Within TASK, P on Si's site with added H near the interface of nitrided SiO2 on 4H-SiC(11-20) (distance 2.2 Å from interface 1 into 4H-SiC) (remark: one site in one model; its depth differs with its charge; the same calculation in HSE06 missed its lab check) is found to have a Fermi level above the 4H-SiC VBM at which charge states +2 and 0 have equal formation energy of 1.90 eV.
A Ga atom (bonded to 4 O; 3.56 Å from the defect) at interstitial H (charge +1; as a hydroxyl; nearest metals Ga at 2.4 Å, Ga at 2.6 Å, In at 2.8 Å, In at 3.1 Å and Zn at 3.3 Å) in InGaZnO4 (amorphous, low density, 5.24 g/cm³) was studied in DFT-r2SCAN (remark: not checked against measurements; a learned potential made the glass; includes a lasting rearrangement of the glass; without the cell's charged background, about 0.2 eV higher per unit of positive charge; with the core hole its sign may differ), where its Ga 1s binding energy shift without final-state effects, relative to the Ga average in the defect-free film equals -0.20 eV and its initial-state gallium 1s core-electron binding energy minus that of the same atom without the defect equals -0.05 eV.
Within DFT-r2SCAN, the S-F pair (S_C–F_i) in 4H-SiC (4H polytype, charge state 0, point group Cs) is found to have an average F–Si bond length over 3 bonds to the defect F of 1.920 Å and a net spin magnetic moment of 1 μB.
the metathesis reaction HfH3(CH3O) + SiH4 → HfH4 + SiH3OCH3 in the gas phase was studied in ωB97X-D3(BJ), where its Hf–O bond distance (reacting bond, first reactant) equals 1.88 Å, its Mayer's bond order for the reacting hafnium-oxygen bond in the first-listed reactant equals 1.14, its atomic charge of Hf in the first reactant from Hirshfeld population analysis equals 0.73 e, its internuclear distance of the reacting Si–H bond in the second reactant equals 1.48 Å, its Mayer bond order of the second reactant's reacting silicon–hydrogen bond equals 0.96 and its charge on the silicon centre in the second reactant by Hirshfeld partitioning equals 0.29 e.
P substituting for Mo at the coincidence interface of tetragonal MoSi2(110) with N-terminated WC-type TaN(0001) (area per solute 0.71 nm², supercell with 4:9 surface cells, rotation angle 0.1°, in-plane strains in TaN of 2.8% and 2.5%) was studied in DFT-PBEsol (remark: not checked against measurements; an idealized interface, with no sites tried inside the TaN; the solute relaxes over 1 Å off that site), where its solute segregation energy to the energetically preferred site from a substitutional site in bulk MoSi2 (negative if bound) equals -4.69 eV.
Within rev-vdW-DF2, CH3N(CH2)CH2CH2N(CH3)CH3 adsorbed on (110)-oriented, Al/Co-terminated CoAl after prior adsorption of 2.2 I atoms per nm² (0.91 nm² surface supercell) is found to have a sum of net atomic Bader charges over the adsorbate of -0.48 e, a change in work function due to adsorption of -1.32 eV and a highest harmonic vibrational frequency of the adsorbate of 3047 1/cm.
Within r2SCAN+rVV10, atomic N adsorbed on bare Si(111), with adatoms and rest atoms (2×2) (coverage 0.65 per nm²) is found to have a vacuum-level change caused by the adsorbate of 0.09 eV and an absolute value of the Hirshfeld magnetic moment on the adsorbate of 0.00 μB.
Within r2SCAN+rVV10 on rev-vdW-DF2 geometries, an ordered monolayer of the sulfonic acid C4H10O3S (R-SO3H → RSO3* + H*, R = butyl, H* on a surface anion) on bare rutile SnO2(110) (remark: not checked against measurements; sensitive to the slab's thickness; a small difference, which magnifies errors; at one density or more, not every molecule is bonded to the surface) is found to have a reaction energy per additional molecule as coverage goes from 3.11 to 4.66 nm⁻² (negative if favourable) of -1.4 eV.
Within RPBE on rescaled r2SCAN geometries, the Cl-Cl pair (Cl on Mo's site) in Mo [Im-3m] (108-site supercell, 2.59 Å apart, on lattice sites 2.73 Å apart, sharing no host neighbours) (remark: the same calculation in r2SCAN missed its lab check on indium's pairs in Cu and Ag) is found to have a binding energy (positive for attraction) of 0.876 eV.
Within LAK on r2SCAN geometries, an O atom (bonded to 1 In and 3 Zn; 3.71 Å from the defect) at interstitial H (charge -1; as H on metal; nearest metals Zn at 1.7 Å, In at 2.0 Å, Zn at 2.7 Å, In at 2.8 Å and Zn at 2.9 Å) in amorphous In-Zn oxide (In:Zn = 1:2) (remark: such values missed their lab check; a learned potential made the glass; usually not the lowest form at this charge; includes a lasting rearrangement of the glass) is found to have an electric quadrupole coupling constant C_Q of the O-17 nucleus of 3.45 MHz.
A Cl-on-Se substitution in antimonselite (Sb2Se3) (Wyckoff position 4c, coordinated by 3 Sb at an average distance of 2.76 Å) was studied in r2SCAN+rVV10, where its Cl–Sb nearest-neighbour bond length for charge +1 equals 2.77 Å, its Cl off-site displacement, q = +1 equals 0.15 Å, its Cl–Sb nearest-neighbour bond length for charge -1 equals 2.71 Å and its Cl off-site displacement, q = -1 equals 0.14 Å.
The recoil ejection of CuCl from the surface of initially bare Cu(111), then modified (added Cl: 9.1 per nm²) (kick along the outward normal to the group CuCl as a whole with ligands that it shared with its neighbours, which has 9 Cu-Cu, 2 Cu-Cl and 2 Cl-Cu bonds to the surface and whose Cu lies 1.60 Å below the highest atom, 0.66 nm² cell at 0 K, one trajectory after a recoil of 5.297 eV) was studied in r2SCAN molecular dynamics, where its change in potential energy ΔU at t = 150.13 fs equals 2.74 eV, its change in potential energy ΔU at t = 181.39 fs equals 3.04 eV, its change in potential energy ΔU at t = 221.58 fs equals 3.25 eV and its change in potential energy ΔU at t = 270.7 fs equals 3.31 eV.
the reaction Ti(N(CH3)2)3(Cp)* → Ti(N(CH3)2)2(Cp)* + N(CH3)2* on N/Ti-terminated TiN(100) was studied in harmonic transition-state theory on r2SCAN+rVV10//rev-vdW-DF2 (remark: the same calculation in rev-vdW-DF2 missed its lab check on barriers), where its log10 of the rate constant of the forward reaction in s⁻¹ at 200 °C equals -2.4, its log10 of the rate constant of the forward reaction in s⁻¹ at 300 °C equals 0.2 and its log10 of the rate constant of the forward reaction in s⁻¹ at 400 °C equals 2.1.
An Y-on-Hf substitution in HfO2 [Pca21] (charge +1, spin 1, about C1 symmetry, nucleus: Y with 7 O at 2.14 to 2.41 Å, part of the defect, 4.63 Å from the atom with the most spin) was studied in DFT-HSE06 (remark: a lower, rearranged state exists; the defect's images may have set the spin's place; the electron may be partly the host's own; the isotropic part lacks core polarization), where its isotropic HFCC of ⁸⁹Y equals -1.03 MHz and its axial component b of the ⁸⁹Y hyperfine tensor (where A∥ = a + 2b) equals -0.65 MHz.
a near-interface O vacancy in a-SiO2/β-Ga2O3(-201) (site with 3 Ga nearest neighbours, 1.7 Å into β-Ga2O3 from interface 2) was studied in TASK (remark: one site in one model; shallow levels aren't counted; a nearby site is lower; a lower state of another sort isn't counted; includes a wider rearrangement of the stack), where its equilibrium charge state for EF at EV of β-Ga2O3 equals 2 e and its lowest-formation-energy charge state, EF at CBM of β-Ga2O3 equals 0.00 e.
Within r2SCAN+rVV10, the ligand transfer F* + SiCl(CH3)3 → Cl* + SiF(CH3)3, which hands Cl to a top Ga atom (originally bonded to 3 F and 2 O) on β-Ga2O3(010) slab with a fluorinated surface holding 11.6 F per nm² (surface unit cell of 1.37 nm²) (remark: not checked against measurements; the surface is metastable, as it has a lower form) is found to have an adsorption energy E_ads prior to reaction, with negative values for exothermic adsorption of -1.06 eV, a net reaction energy including product desorption, relative to the separated reactants of -0.78 eV, a reaction energy before product desorption, relative to the separated reactants of -1.73 eV and a desorption energy of the volatile product of 0.95 eV.
Within DFT-HSE06, a Re-on-Mo substitution in 2H-MoS2 (N↑ − N↓ equivalent to 0 μB at q = +1 and 1 μB at q = 0) (remark: the carrier changes its orbital on the way; such barriers missed their lab check, and real ones can be far lower) is found to have a Marcus electron-capture barrier, q = +1 of 0.03 eV, a classical thermal barrier for hole capture from the 1D configuration-coordinate model, starting charge state 0 of 0.43 eV and a Marcus-theory energy barrier to hole capture, initial charge 0 of 0.71 eV.
The reaction O-H* + Sn(NMe2)4 → O-Sn(NMe2)3* + HNMe2 (first ligand exchange) on hydroxylated anatase TiO2(001), with 4.7 terminal OH per nm² (1.28 nm² cell) was studied in RPBE//r2SCAN+rVV10 (remark: r2SCAN+rVV10 missed its lab check on barriers; a barrierless path may exist; a higher saddle may lie on the way; other bonds change too; the saddle covers only a later part of the step; the saddle covers only part of the step), where its reverse activation barrier measured from the adsorbed final state equals 0.08 eV.
A free-standing 2.99 nm thick (0001) film of Ru [P63/mmc] (14 atomic layers, with 7.9 H atoms/nm² adsorbed in an ordered layer on the top face, 300 K, current along [11-20]) was studied in PBEsol on rescaled r2SCAN geometries (remark: not checked against measurements), where its ballistic electrical conductance per unit width with a rigid -0.2 eV shift of the Fermi level equals 49.8 G₀/nm, its ballistic electrical conductance per unit width with a rigid -0.1 eV shift of the Fermi level equals 51.3 G₀/nm, its ballistic electrical conductance per unit width with a rigid +0.1 eV shift of the Fermi level equals 55.0 G₀/nm and its ballistic electrical conductance per unit width with a rigid +0.2 eV shift of the Fermi level equals 55.9 G₀/nm.
Within transition-state theory on HSE06-D3(BJ)//r2SCAN+rVV10, the reaction SiH4(g) → SiH3* + H* (dissociative adsorption) at the two atoms of one dimer (bare Ge and bare Ge) on bare Si(001)-2×1 slab with Ge substituted for all Si in the three topmost layers (surface cell area 2.36 nm²) (remark: r2SCAN+rVV10 missed its lab check on barriers) is found to have a log10 of the number of barrier crossings per second per free site from the gas at 1 Torr, 400 °C of 1.1, a log10 of the number of barrier crossings per second per free site from the gas at 1 Torr, 600 °C of 1.7, a log10 of the number of barrier crossings per second per free site from the gas at 1 Torr, 800 °C of 2.2, a log10 of the number of barrier crossings per second per free site from the gas at 1 Torr, 1000 °C of 2.5, a base-10 logarithm of the rate constant (s⁻¹) at 400 °C, with the adsorbed state as the initial state of 6.4 and a base-10 logarithm of the rate constant (s⁻¹) at 600 °C, with the adsorbed state as the initial state of 7.7.
Within RPBE on r2SCAN geometries, Zn on Ti's site in TiSi [Pnma] (rich limits set by the pure elements or spontaneous vacancies, ignoring other compounds) (remark: not checked against measurements) is found to have a dissolution energy of Zn from bulk Zn (Ti-rich) of 3.06 eV and a dissolution energy of Zn from bulk Zn (Si-rich) of 1.58 eV.
Within LAK on r2SCAN geometries, a Zn atom (neighbours O at 1.86, 1.94, 1.97 and 2.06 Å; nearest metal In at 2.96 Å; 2.44 Å from the defect) at interstitial H (charge +1; as a hydroxyl; nearest metals Zn at 2.4 Å, Zn at 2.4 Å, Zn at 2.6 Å, Zn at 2.6 Å and In at 2.6 Å) in non-crystalline In-Zn oxide of metal composition In:Zn = 1:3 (remark: such values missed their lab check; a learned potential made the glass) is found to have a ⁶⁷Zn NQCC (C_Q) of 25.3 MHz and an asymmetry parameter η of the electric field gradient tensor of 0.67.
The band of the W-O stretch of O bonded to Mo and W (mixed with the Mo-O stretch of O bonded to Mo and W; one mode per cell) at the reacting site after the step MoO2Cl2 → MoOCl2* + O* on uncovered (110) face of tungsten (1.1 nm² supercell) was studied in r2SCAN+rVV10 (remark: the product may have lower forms), where its d_avg of the bonds involved in the stretching mode equals 1.940 Å, its bond-projected interatomic force constant in Cartesian coordinates equals 10.6 eV/Å² and its portion of the band attributable to the stated motion equals 57 %.
Within DFT-r2SCAN, P on Si's site near Si on V's site in VSi2 [P6222] is found to have a ΔV_rel, 243-site supercell of 2.7 Å^3, a minimum interatomic distance between the defect atom and Si of 2.46 Å and a Bader net charge of the phosphorus atom forming the defect of -1.08 e.